crystal  system  method  remark  result
rutile TiO2 with 2 Al for Ti and 1 O vacancy in 16 formula units  lowest arrangement found, (101) film at +1% biaxial strain, space group P1  r2SCAN+rVV10  not checked against measurements; the rutile cell can't hold a distortion that may lower it; for one orientation of the dopants  mean bond length of Al 1.908 Å; shortest bond of Al 1.860 Å; effective coordination number of Al 5.9; largest displacement of Al from its ideal site 0.08 Å; mean bond length of Ti 1.939 Å; shortest bond of Ti 1.746 Å
brookite TiO2 with 2 Al for Ti and 2 Ta for Ti in 8 formula units  lowest arrangement found, stress-free, space group P1  r2SCAN+rVV10  not checked against measurements; the brookite cell's phonons weren't tested  mean bond length of Al 1.908 Å; effective coordination number of Al 6; mean bond length of Ti 1.939 Å; effective coordination number of Ti 5.6; mean bond length of Ta 1.971 Å; effective coordination number of Ta 5.8
rutile TiO₂ with 2 Ti replaced by Al and 1 oxygen vacancy in a supercell of 8 formula units  lowest arrangement found, (101) film at +1% biaxial strain, space group P1  r2SCAN+rVV10  not checked against measurements  mean bond length of Al 1.880 Å; shortest bond of Al 1.781 Å; effective coordination number of Al 5.4; largest displacement of Al from its ideal site 0.28 Å; mean bond length of Ti 1.930 Å; shortest bond of Ti 1.751 Å
180° domain wall parallel to (112̄0) in Al₀.₅₈₃Y₀.₄₁₇N (wurtzite, P6_3mc)  the armchair inversion boundary, one random arrangement of 240 sites  r2SCAN+rVV10  -  mean bond length of Al (inside a domain) 1.938 Å; mean bond length of Y (inside a domain) 2.268 Å; mean bond length of Al (at the wall) 1.928 Å; mean bond length of Y (at the wall) 2.276 Å
rutile TiO₂ with 2 Ti replaced by Al and 1 oxygen vacancy in a supercell of 16 formula units  lowest arrangement found, (110) film clamped to the lattice of MoO2, space group C2  r2SCAN+rVV10  not checked against measurements; the rutile cell can't hold a distortion that may lower it; for one orientation of the dopants  mean bond length of Al 1.840 Å; shortest bond of Al 1.802 Å; effective coordination number of Al 4.9; largest displacement of Al from its ideal site 0.31 Å; mean bond length of Ti 1.916 Å; shortest bond of Ti 1.723 Å
the 180° domain wall on (10-10) in wurtzite Al0.833B0.167N  the zigzag inversion boundary IDB*, one random arrangement of 216 sites  r2SCAN+rVV10  -  mean bond length of Al (inside a domain) 1.880 Å; mean bond length of B (inside a domain) 1.648 Å; mean bond length of Al (at the wall) 1.873 Å; mean bond length of B (at the wall) 1.645 Å
rutile TiO₂ with 1 Al_Ti and 1 H_i per 8-f.u. cell  lowest arrangement found, (001) film at 0% biaxial strain, space group P1  r2SCAN+rVV10  not checked against measurements  mean bond length of Al 1.916 Å; shortest bond of Al 1.888 Å; effective coordination number of Al 6; largest displacement of Al from its ideal site 0.02 Å; mean bond length of Ti 1.945 Å; shortest bond of Ti 1.828 Å
180° domain wall parallel to (101̄0) in Al₀.₅₇₄Mg₀.₂₁₃Zr₀.₂₁₃N (wurtzite, P6_3mc)  the zigzag inversion boundary IDB*, one random arrangement of 216 sites  r2SCAN+rVV10  -  mean bond length of Al (inside a domain) 1.913 Å; mean bond length of Mg (inside a domain) 2.086 Å; mean bond length of Zr (inside a domain) 2.085 Å; mean bond length of Al (at the wall) 1.911 Å; mean bond length of Mg (at the wall) 2.094 Å; mean bond length of Zr (at the wall) 2.082 Å
TiO₂:Al,Sb (α-PbO₂ type, 2 Al_Ti + 2 Sb_Ti per 8 f.u.)  lowest arrangement found, stress-free, space group C2/c  r2SCAN+rVV10  not checked against measurements; the α-PbO2-type cell's phonons weren't tested  mean bond length of Al 1.912 Å; effective coordination number of Al 5.9; mean bond length of Ti 1.950 Å; effective coordination number of Ti 5.8; mean bond length of Sb 1.983 Å; effective coordination number of Sb 6
180° domain wall parallel to (101̄0) in Al₀.₆₆₇Mg₀.₁₆₇Ti₀.₁₆₇N (wurtzite, P6_3mc)  the zigzag inversion boundary IDB*, one random arrangement of 216 sites  r2SCAN+rVV10  -  mean bond length of Al (inside a domain) 1.900 Å; mean bond length of Mg (inside a domain) 2.049 Å; mean bond length of Ti (inside a domain) 1.927 Å; mean bond length of Al (at the wall) 1.895 Å; mean bond length of Mg (at the wall) 2.053 Å; mean bond length of Ti (at the wall) 1.922 Å